Task: estimate the DFT-r2SCAN result for Fe₃Sc₂Ge [No. 194].
Answer: Ge 4p electron count per atom (filled states) 3.5 and DOS-weighted average of E − EF over occupied Ge 4p states -3.46 eV

Q: What does DFT-r2SCAN give for PdCdRbF₆ [No. 74]?
A: The Rb 4p electron count per atom (filled states) is 6.0, the occupied Rb 4p band center relative to the valence band maximum is -8.69 eV, the Cd 4d electron count per atom (filled states) is 10, the occupied Cd 4d band center relative to the valence band maximum is -6.77 eV, the Pd 4d electron count per atom (filled states) is 7.9 and the occupied Pd 4d band center relative to the valence band maximum is -3.00 eV.

Q: What does r2SCAN+U give for V₂CoBaO₈ [No. 147]?
A: The O 2p electron count per atom (filled states) is 4.8 and the occupied O 2p band center relative to the valence band maximum is -2.02 eV.

Q: What does DFT-r2SCAN give for GaRh₂LaGe [No. 107]?
A: The Ga 4s electron count per atom (filled states) is 1.1, the DOS-weighted average of E − EF over occupied Ga 4s states is -6.83 eV, the Ga 4p electron count per atom (filled states) is 2.1, the DOS-weighted average of E − EF over occupied Ga 4p states is -2.87 eV, the Ge 4s electron count per atom (filled states) is 1.3 and the DOS-weighted average of E − EF over occupied Ge 4s states is -9.34 eV.

Task: estimate the DFT-r2SCAN result for Am8Sb3O8 [C2/m].
Answer: Sb 5p electron count per atom (filled states) 3.4, DOS-weighted average of E − EF over occupied Sb 5p states -1.78 eV, O 2p electron count per atom (filled states) 4.7 and DOS-weighted average of E − EF over occupied O 2p states -4.56 eV

Task: estimate the DFT-r2SCAN result for Pt₆FeLi [No. 225].
Answer: Fe 3d electron count per atom (filled states) 6.4, DOS-weighted average of E − EF over occupied Fe 3d states -4.07 eV, Pt 5d electron count per atom (filled states) 9.0 and DOS-weighted average of E − EF over occupied Pt 5d states -3.52 eV

Q: What does DFT-r2SCAN give for ZrNa₂S₃ [No. 12]?
A: The Zr 4d electron count per atom (filled states) is 2.5, the S 3p electron count per atom (filled states) is 4.9 and the occupied S 3p band center relative to the valence band maximum is -1.75 eV.

Q: What does DFT-r2SCAN give for Ru₃MnY₂ [No. 166]?
A: The Y 4d electron count per atom (filled states) is 2.1, the DOS-weighted average of E − EF over occupied Y 4d states is -2.10 eV, the Mn 3d electron count per atom (filled states) is 5.5, the DOS-weighted average of E − EF over occupied Mn 3d states is -2.79 eV, the Ru 4d electron count per atom (filled states) is 7.4 and the DOS-weighted average of E − EF over occupied Ru 4d states is -2.27 eV.

Task: estimate the DFT-r2SCAN result for ZnRh₂Ti₂ [No. 71].
Answer: Ti 3d electron count per atom (filled states) 2.9, DOS-weighted average of E − EF over occupied Ti 3d states -2.16 eV, Rh 4d electron count per atom (filled states) 8.4, DOS-weighted average of E − EF over occupied Rh 4d states -3.13 eV, Zn 3d electron count per atom (filled states) 9.9 and DOS-weighted average of E − EF over occupied Zn 3d states -7.32 eV

Q: What does DFT-r2SCAN give for Mn₃WV₄ [No. 123]?
A: The V 3d electron count per atom (filled states) is 3.9, the DOS-weighted average of E − EF over occupied V 3d states is -1.86 eV, the W 5d electron count per atom (filled states) is 5.1, the DOS-weighted average of E − EF over occupied W 5d states is -2.45 eV, the Mn 3d electron count per atom (filled states) is 5.8 and the DOS-weighted average of E − EF over occupied Mn 3d states is -2.42 eV.

Task: estimate the DFT-r2SCAN result for CdRbCsGe [No. 38].
Answer: Ge 4s electron count per atom (filled states) 1.8, occupied Ge 4s band center relative to the valence band maximum -7.32 eV, Ge 4p electron count per atom (filled states) 4.0 and occupied Ge 4p band center relative to the valence band maximum -1.07 eV

Task: estimate the r2SCAN+rVV10 result for Ga₂HgLi₂Cl₆ [No. 2].
Answer: Hg 5d electron count per atom (filled states) 10, occupied Hg 5d band center relative to the valence band maximum -4.25 eV, Ga 4s electron count per atom (filled states) 1.0, occupied Ga 4s band center relative to the valence band maximum -6.81 eV, Ga 4p electron count per atom (filled states) 1.5 and Cl 3p electron count per atom (filled states) 5.5

Task: estimate the DFT-r2SCAN result for TiPd5Cu2 [Pbam].
Answer: Ti 3d electron count per atom (filled states) 2.7, DOS-weighted average of E − EF over occupied Ti 3d states -3.04 eV, Pd 4d electron count per atom (filled states) 9.3, DOS-weighted average of E − EF over occupied Pd 4d states -3.19 eV, Cu 3d electron count per atom (filled states) 9.7 and DOS-weighted average of E − EF over occupied Cu 3d states -2.59 eV

Task: estimate the r2SCAN+rVV10 result for BeH2Br2 [C2/c].
Answer: H 1s electron count per atom (filled states) 1.0, occupied H 1s band center relative to the valence band maximum -4.17 eV, Br 4p electron count per atom (filled states) 5.2 and occupied Br 4p band center relative to the valence band maximum -2.12 eV

Task: estimate the DFT-r2SCAN result for Nb₆Sr₁₄O₂₉ [No. 1].
Answer: Nb 4d electron count per atom (filled states) 2.6, occupied Nb 4d band center relative to the valence band maximum -3.34 eV, O 2p electron count per atom (filled states) 5.1 and occupied O 2p band center relative to the valence band maximum -1.84 eV

Task: estimate the r2SCAN+U result for V₂YbO₆ [No. 12].
Answer: Yb 5d electron count per atom (filled states) 1.0, DOS-weighted average of E − EF over occupied Yb 5d states -5.26 eV, Yb 4f electron count per atom (filled states) 13.2, DOS-weighted average of E − EF over occupied Yb 4f states -1.34 eV, V 3d electron count per atom (filled states) 2.9 and DOS-weighted average of E − EF over occupied V 3d states -5.43 eV

Q: What does r2SCAN+rVV10 give for NpBa₂Tl₃Te₆ [No. 12]?
A: The Tl 6s electron count per atom (filled states) is 1.9, the DOS-weighted average of E − EF over occupied Tl 6s states is -4.49 eV, the Tl 6p electron count per atom (filled states) is 1.2, the Ba 5p electron count per atom (filled states) is 6.0, the DOS-weighted average of E − EF over occupied Ba 5p states is -12.93 eV and the Np 6d electron count per atom (filled states) is 2.4.

Q: What does DFT-r2SCAN give for GaIn₅La₆ [No. 65]?
A: The In 5p electron count per atom (filled states) is 1.9, the DOS-weighted average of E − EF over occupied In 5p states is -1.47 eV, the Ga 4s electron count per atom (filled states) is 1.3, the DOS-weighted average of E − EF over occupied Ga 4s states is -5.84 eV, the Ga 4p electron count per atom (filled states) is 2.0 and the DOS-weighted average of E − EF over occupied Ga 4p states is -1.38 eV.

Task: estimate the r2SCAN+U result for Bi2CdCoO6 [P1].
Answer: Bi 6s electron count per atom (filled states) 1.4, occupied Bi 6s band center relative to the valence band maximum -9.00 eV, Bi 6p electron count per atom (filled states) 1.2, occupied Bi 6p band center relative to the valence band maximum -4.48 eV, Cd 4d electron count per atom (filled states) 9.9 and occupied Cd 4d band center relative to the valence band maximum -7.37 eV

Q: What does DFT-r2SCAN give for MnB [No. 141]?
A: The Mn 3d electron count per atom (filled states) is 5.8, the DOS-weighted average of E − EF over occupied Mn 3d states is -2.52 eV, the B 2p electron count per atom (filled states) is 2.7 and the DOS-weighted average of E − EF over occupied B 2p states is -5.09 eV.

Q: What does DFT-r2SCAN give for Sc5Co2Ge [I4/mcm]?
A: The Ge 4p electron count per atom (filled states) is 3.6 and the DOS-weighted average of E − EF over occupied Ge 4p states is -2.52 eV.

Q: What does DFT-r2SCAN give for PdCoY₃ [No. 11]?
A: The Y 4d electron count per atom (filled states) is 2.0, the DOS-weighted average of E − EF over occupied Y 4d states is -1.73 eV, the Co 3d electron count per atom (filled states) is 7.8, the DOS-weighted average of E − EF over occupied Co 3d states is -2.24 eV, the Pd 4d electron count per atom (filled states) is 9.3 and the DOS-weighted average of E − EF over occupied Pd 4d states is -3.54 eV.

Task: estimate the DFT-r2SCAN result for La₅O₁₀Se₂Br₃ [No. 12].
Answer: Br 4p electron count per atom (filled states) 5.5, occupied Br 4p band center relative to the valence band maximum -0.84 eV, O 2p electron count per atom (filled states) 4.8 and occupied O 2p band center relative to the valence band maximum -2.19 eV

Task: estimate the DFT-r2SCAN result for Yb2Zn(SO4)2(TeO3)2 [P-1].
Answer: Yb 5d electron count per atom (filled states) 1.2, occupied Yb 5d band center relative to the valence band maximum -3.70 eV, Yb 4f electron count per atom (filled states) 13, occupied Yb 4f band center relative to the valence band maximum -1.35 eV, Zn 3d electron count per atom (filled states) 9.9 and occupied Zn 3d band center relative to the valence band maximum -3.87 eV